DFT results

[r²SCAN+rVV10] organosilicate glass (SiCOH) with two methyl groups to three Si (modelled as Si27C18O45H54), reaction Si-CH3 + HF → Si-F + CH4 of one molecule with one Si-CH3 bond, at one 1.83 Å bond picked for a low transition state, with the attacked Si bonded to 3 O and 1 C, and the leaving C to 3 H and 1 Si at angles of 110°, 111° and 113° to the bond, before the molecule comes (remark: the glass is a bond-switching model): Bader charge of the attacked Si = 3.15 e, Bader charge of the leaving C = -0.80 e
[r²SCAN+rVV10] a-SiC:H with 42 at.% H (modeled as Si40C44H60), reaction Si-Si + H2 → Si-H + H-Si of one molecule with one Si-Si bond, at one 2.4 Å bond picked for a low transition state, with the attacked Si bonded to 3 C and 1 Si, and the leaving Si to 3 C and 1 Si at angles of 96°, 101° and 118° to the bond, before the molecule comes (remark: the glass is a bond-switching model): Bader charge of the attacked Si = 2.12 e, Bader charge of the leaving Si = 2.00 e
[r²SCAN+rVV10] 7 at.% F-doped silica glass (SiOF) modeled as Si36F8O68, reaction Si-O + H2O → Si-OH + H-O of one molecule with one Si-O bond, at one typical 1.62 Å bond of the attacked SiO4 unit, leaving O shared by 2 Si with a bond angle of 135°, molecule adjacent prior to reaction (remark: the glass is a bond-switching model): Bader charge of the attacked Si = 3.27 e, Bader charge of the leaving O = -1.63 e, Bader charge of the molecule's O = -1.25 e, Bader charge of the transferred H = 0.62 e
[r²SCAN+rVV10] hydrogenated amorphous silicon carbonitride (SiCN:H) with 39% H (modelled as Si36N22C28H54), reaction Si-N + CH3OH → Si-OCH3 + H-N of one molecule with one Si-N bond, at one 1.79 Å bond picked for a low product, with the attacked Si bonded to 4 N, and the leaving N to 3 Si at angles of 112° and 127° to the bond, in the product (remark: the glass is a bond-switching model): Bader charge of the attacked Si = 3.15 e, Bader charge of the leaving N = -2.05 e, Bader charge of the molecule's O = -1.41 e, Bader charge of the transferred H = 0.47 e
[r²SCAN+rVV10] amorphous-phase Si2N2O, reaction Si-N + HF → Si-F + H-N of one molecule with one Si-N bond, at one 1.75 Å bond picked for a low transition state, with the attacked Si bonded to 4 N, and the leaving N to 3 Si at angles of 115° and 154° to the bond, before the molecule comes (remark: a learned potential made the glass): Bader charge of the attacked Si = 3.10 e, Bader charge of the leaving N = -2.28 e
[r²SCAN+rVV10] densified form of amorphous SiO2, reaction Si-O + H2O → Si-OH + H-O of one molecule with one Si-O bond, at one 1.64 Å bond picked for a low product, with the attacked Si bonded to 4 O, and the leaving O to 2 Si at an angle of 123° to the bond, before the molecule comes (remark: the glass is a bond-switching model): Bader charge of the attacked Si = 3.26 e, Bader charge of the leaving O = -1.62 e
[r²SCAN+rVV10] a-SiN:H with 20 at.% H (Si44N62H26 model), reaction Si-H + H2O → Si-OH + H2 of one molecule with one Si-H bond, at one 1.48 Å bond picked for a low product, with the attacked Si bonded to 1 H and 3 N, and the leaving H to 1 Si, at the transition state (remark: the glass is a bond-switching model): Bader charge of the attacked Si = 3.06 e, Bader charge of the leaving H = -0.52 e, Bader charge of the molecule's O = -1.32 e, Bader charge of the transferred H = 0.44 e
[r²SCAN+rVV10] organosilicate glass (SiCOH) with one methyl group to each Si (modelled as Si22C22O33H66), reaction Si-CH3 + NH3 → Si-NH2 + CH4 of one molecule with one Si-CH3 bond, at one 1.84 Å bond picked for a low transition state, with the attacked Si bonded to 3 O and 1 C, and the leaving C to 3 H and 1 Si at angles of 110°, 111° and 113° to the bond, at the transition state (remark: the glass is a bond-switching model): Bader charge of the attacked Si = 3.17 e, Bader charge of the leaving C = -0.43 e, Bader charge of the molecule's N = -1.53 e, Bader charge of the transferred H = 0.50 e
[r²SCAN+rVV10] BPSG with an atomic ratio B:P:Si = 3:2:14 (modeled as Si28B6P4O75), reaction Si-O + H2 → Si-H + H-O of one molecule with one Si-O bond, one 1.62 Å bond taken as typical, in a 143° Si–O–Si linkage with 4 O on the attacked Si and 2 Si on the leaving-group O, once the product has formed (remark: the glass is a bond-switching model): Bader charge of the attacked Si = 3.13 e, Bader charge of the leaving O = -1.48 e, Bader charge of the molecule's attacking H = -0.66 e, Bader charge of the transferred H = 0.67 e